First-principles data

Calculations on the solid phase of Fe3(CO)9S2 (P-1 phase, molecular solid, 2 formula units in each primitive cell) with r2SCAN+rVV10//rev-vdW-DF2 (remark: the same calculation in rev-vdW-DF2 missed its lab check on differences between like compounds) yield a static sublimation energy (no vibrations) of 125.3 kJ/mol and a sublimation enthalpy at 298 K of 120.6 kJ/mol. Calculations on Re migration by the interstitial mechanism in RhSi (Pnma) (axes b < a < c) with optB86b-vdW on r2SCAN geometries (remark: not checked against measurements) yield a migration barrier (along [010]) of 1.42 eV, a migration barrier (within the (001) plane) of 2.31 eV, a migration barrier (in all three dimensions) of 2.45 eV, a solution energy at the highest saddle (against bulk Re) of 5.28 eV, an energy of the true interstitial above the lowest form, where it takes a host atom's site of 0.39 eV and a migration barrier as a true interstitial, never resting on a host atom's site of 1.03 eV. With ωB97M-V//ωB97X-D3(BJ), we obtain for the gas-phase dissociation V(NMe2)4⁺ → V(NMe2)3 + NMe2⁺ (rearranged) (remark: not checked against measurements) a dissociation energy at 0 K of 2.52 eV. With HSE06-D3(BJ)//r2SCAN+rVV10, we obtain for the ligand transfer F* + HCOOH → HCOO* + HF, which hands HCOO to a top Zr atom (originally bonded to 6 F) on β-ZrF4 (100) surface (1.54 nm² surface cell) (remark: not checked against measurements) an adsorption energy before reaction (negative if bound) of -1.44 eV, a reaction energy (from the separated reactants to the adsorbed products, before desorption) of -0.16 eV and a reaction energy (from the separated reactants to the separated products, in the surface's lowest form found) of -0.47 eV. Calculations on the band of the symmetric C-H stretch of CH2 bonded to C and N (the lower in wavenumber of 2 such; one mode per cell) at the reacting site before the step (O)2Hf(NEtMe)2* + H2O → (O)2Hf(NEtMe)(OH)* + HNEtMe (earlier: Hf(NEtMe)4 binds at O-H and loses NEtMe as HNEtMe, then the grafted group loses NEtMe as HNEtMe to another O-H) on SiO2 (amorphous, surface OH: 4.1 nm⁻²) (cell area 1.5 nm²) with r2SCAN+rVV10 (remark: one small patch, and a learned potential made the glass) yield a mean length of the stretching bonds of 1.103 Å and a Cartesian force constant between the bond's two atoms (along the bond) of 26.7 eV/Å². With HSE06-D3(BJ)//r2SCAN+rVV10, we obtain for the etch step (*Si)2(*SiH)Si• + Cl2(g) → (*Si)2(*SiH)SiCl + Cl(g) (the dangling bond taking Cl from Cl2) on (2×1)-reconstructed Si(100) surface with each dimer atom capped by a single H (1.18 nm² surface cell) (remark: this method missed its lab check on barriers; other bonds change too; semilocal DFT tends to lower or remove radicals' barriers) an overall barrier (largest rise from any state to a later one, desorption included) of 1.90 eV. With r2SCAN+rVV10, we obtain for the reaction Fe(CO)5 → Fe(CO)4* + CO (neutral ligand's displacement) on α-Al2O3(0001), hydroxylated, 15.3 bridging OH groups/nm² (1.37 nm² surface cell) a zero-point correction to the activation barrier (from the adsorbed state) of -0.08 eV, a zero-point correction to the transition-state energy (relative to the separated reactants) of -0.06 eV, a zero-point correction to the adsorption energy before reaction of 0.02 eV and a zero-point correction to the reaction energy (from the separated reactants to the separated products) of -0.08 eV. With HSE06 ΔSCF, we obtain for a Si atom (bonded to 3 O at 1.60 to 1.61 Å and 1 F at 1.60 Å; bonded to the added F; 2.6 Å into the amorphous SiO2 from the interface at the Si face (0001) of 4H-SiC) at an O vacancy with added F (charge 0; spin moment 1 μB; 1.0 Å into the amorphous SiO2 from the interface at the Si face (0001) of 4H-SiC) in a stack of SiO2 on the polar faces of 4H-SiC (remark: atoms' shifts narrowly missed their lab check; one small model of the interface; the mean of any spin-split line; the frozen core made Si's shifts 12% too large in test molecules; includes this model's interface dipole) a core-level Si 2p binding-energy shift (relative to the mean line inside the 4H-SiC without the defect) of 3.09 eV. Calculations on P on Si's site next to Ti on Si's site in 4H-SiC (P63mc) (4H polytype, charge 0, spin 1/2, on the quasi-cubic site of Si and the quasi-cubic site of Si, about C1 symmetry, nucleus: Si with 4 C at 1.84 to 1.90 Å, 3.19 Å from the atom with the most spin) with DD-PBE0 on HSE06 geometries (remark: the isotropic part lacks core polarization) yield an isotropic ²⁹Si hyperfine coupling a of -33.5 MHz and an axial ²⁹Si hyperfine coupling b (A∥ = a + 2b) of -1.24 MHz. With LAK on r2SCAN geometries, we obtain for a Ga atom (bonded to 4 O at 1.82 to 1.87 Å) in amorphous In-Ga mixed oxide with a molar In-to-Ga ratio of 3:1 (sample 6, generated by quenching, no defect introduced) (remark: such values missed their lab check; a learned potential made the glass) a quadrupole coupling C_Q of ⁷¹Ga of -6.1 MHz. Calculations on the P interstitial in orthorhombic zirconium silicide ZrSi2 (Cmcm, No. 63) (P_Si plus the kicked-out Si atom, p_PH3 = p_H2 = 1 bar, competing compounds not considered) with r2SCAN+rVV10 on rescaled r2SCAN geometries (remark: not checked against measurements) yield a log10 of the solubility in P atoms per host atom (100 °C) of -36.3, a log10 of the solubility in P atoms per host atom (400 °C) of -19.7 and a log10 of the solubility in P atoms per host atom (800 °C) of -11.8. With LAK on r2SCAN geometries, we obtain for a Ga atom (neighbours O at 1.81, 1.86 and 1.88 Å; H at 1.58 Å; nearest metal Ga at 2.90 Å; 1.58 Å from the defect) at an O vacancy holding one H (charge 0; as H on metal; the missing O was bonded to 1 In and 2 Ga; nearest metals Ga at 1.7 Å, In at 2.1 Å, Ga at 2.4 Å, In at 3.0 Å and Ga at 3.6 Å) in amorphous In-Ga mixed oxide with a molar In-to-Ga ratio of 1:2 (remark: a learned potential made the glass; it may ionize in a larger cell; this form is never the stable one in HSE06) a net s spin on the atom (in its PAW sphere) of 0.007 electrons, a net p spin on the atom (in its PAW sphere) of 0.014 electrons and a net d spin on the atom (in its PAW sphere) of 0.003 electrons. With BEEF-vdW on rev-vdW-DF2 geometries, we obtain for an ordered monolayer of the carboxylic acid C5H10O2 (R-COOH → RCOO* + ½ H2, R = butyl) on bare Cu(110) (3.72 molecules per nm², 1 per cell) (remark: not checked against measurements; a thicker slab binds a little more weakly) a reaction energy per molecule (from the uncoated surface and the gas, negative if favourable) of -1.18 eV. Calculations on a surface N atom (bonded to 5 Ta, and to In of the adsorbate; 0.6 Å below the adsorbate-free surface's top heavy atom) beside intact adsorbed InMe3 on clean c-TaN(100) with a distorted structure (areal coverage of 0.65 per square nanometer) with PBEsol ΔSCF on r2SCAN+rVV10 geometries (remark: its lab check passed, but had no case like this; the thin slab distorts; the surface is metastable, as it has a lower form; the slab is probably too thin, so it may be 0.4 eV off; at best metastable, as a reacted form is lower) yield a core-level N 1s binding energy (from the Fermi level, calibrated to one measured line) of 397.83 eV and a core-level N 1s binding-energy shift (relative to the substrate's own line) of -0.81 eV. With HSE06 on r2SCAN geometries, we obtain for manganese-doped 4H-SiC (P6_3mc) with [Mn_Si] = 7.6×10²⁰ cm⁻³ (1.56% of that sublattice) (periodic supercell, dopant charge state q = 0, k site next to 4 C, undoped r2SCAN cell parameters, site point group 3m, SOC not included) (remark: not checked against measurements) a calculated band gap of the undoped host of 3.136 eV. With PBEsol ΔSCF on r2SCAN+rVV10 geometries, we obtain for a C atom (in C4H10AlO; bonded to 3 H and Al) of reacted AlMe2(OiPr) (split into C4H10AlO (on Ge and Si) and CH3 (on Si)) on clean Si0.5Ge0.5(100)-p(2×2) with buckled dimers (areal coverage of 0.82 per square nanometer) (remark: not checked against measurements; one random arrangement of the alloy; other products may be lower) a core-level C 1s binding-energy shift (relative to C bonded to 3 H and Al in gaseous AlMe2(OiPr)) of -0.84 eV. With r2SCAN meta-GGA, we obtain for a defect pair of the Se vacancy and the H interstitial in zinc selenide ZnSe (charge -1, C2v symmetry, local vibrational mode: the 3rd highest of 3, a bend or wag of H across its bonds to Zn and Zn) (remark: the cell may be too small) a share of the mode's kinetic energy (on the defect's H) of 0.99 and an angle of the motion from a ⟨110⟩ direction (for the defect's H) of 0 degrees. Calculations on Cd on Al's site in ScAl7N8 (Cm) (an ordered alloy, on the 2a site with 4 N neighbours at a mean 1.91 Å) with r2SCAN with HSE06 band edges (remark: this method missed its lab check) yield a highest stable charge of 0.00 e and a lowest stable charge of -1 e. With collision theory for hard spheres 5 Å across, we obtain for the gas-phase oxidative addition PtCl2(CO) + GeH4 → PtH(GeH3)Cl2(CO) (remark: not checked against measurements; no saddle was found, and the real rate may be far lower; part of the path wasn't followed, so the barrier may be higher; one step's saddle wasn't found in DFT; may be far slower at low pressure) a log10 of an upper bound on the rate constant in cm³ molecule⁻¹ s⁻¹ (100 °C, high-pressure limit) of -9.5, a log10 of an upper bound on the rate constant in cm³ molecule⁻¹ s⁻¹ (200 °C, high-pressure limit) of -9.5, a log10 of an upper bound on the rate constant in cm³ molecule⁻¹ s⁻¹ (300 °C, high-pressure limit) of -9.5 and a log10 of an upper bound on the rate constant in cm³ molecule⁻¹ s⁻¹ (400 °C, high-pressure limit) of -9.4. Calculations on N* on Ge(100)-(2×1) (1 SH + 1 H per dimer, all SH on the same side of the row) (surface concentration 0.78E14 cm-2) with ωB97M-V//r2SCAN+rVV10 (remark: not checked against measurements; at best metastable, as a reacted form is lower in r2SCAN+rVV10; a bond of the surface opens) yield an adsorption energy (negative if bound) of -3.13 eV and an adsorption energy (against half a free N2 molecule) of 1.87 eV. With RPBE ΔSCF on r2SCAN+rVV10 geometries, we obtain for a surface N atom (bonded to 5 Ti, and to Si of the adsorbate; 0.1 Å above the adsorbate-free surface's top heavy atom) beside intact adsorbed SiF2 on pristine TiN(100) (areal coverage of 0.86 per square nanometer) (remark: its lab check passed, but had no case like this) a core-level N 1s binding energy (from the Fermi level, calibrated to one measured line) of 397.25 eV and a core-level N 1s binding-energy shift (relative to the substrate's own line) of 0.03 eV. With HSE06 hybrid DFT, we obtain for interstitial H near the Al2O3/In0.5Ga0.5As(110) interface (0.1 Å into the In0.5Ga0.5As from interface 2, the lower (110) face of In0.5Ga0.5As against Al2O3, bonded to 1 As at charge +1, bonded to 1 Ga at charge -1) (remark: one site in one model) a net spin moment (charge state 0) of 1 μB, a length of the H atom's shortest bond, to Ga (charge state 0) of 1.583 Å, an intrinsic atomic orbital (IAO) charge of the H atom (charge state 0) of -0.14 e and a largest Hirshfeld spin of one atom, on As (charge state 0) of 0.65 μB. With DD-RSH-CAM, we obtain for a Nb-on-Ga substitution in cubic ordered Ga0.25Al0.75P (P-43m, No. 215) (alloy with ordered site occupancies) (remark: a charge may not be stable) a lowest stable charge of -1 e. With PBEsol ΔSCF on r2SCAN+rVV10 geometries, we obtain for a surface Zn atom (bonded to 3 O, and to F of the adsorbate; 1.4 Å below the adsorbate-free surface's top heavy atom; one of 2 alike) beside reacted NF3 (split into NO (with O from the slab, on O) and 3 × F (on Zn)) on hydroxylated wurtzite ZnO(0001), with 5.6 bridging OH per nm² (coverage 0.92 per nm²) (remark: its lab check passed, but had no case like this; the slab has an unscreened polarization field; the slab's own field lowers the top's lines by roughly 0.2 eV against the substrate's; its calibration, in a metal, may not carry over; other products may be lower) a core-level Zn 2p3/2 binding energy (from the vacuum level of the adsorbate-free surface, calibrated to one measured line) of 1024.39 eV.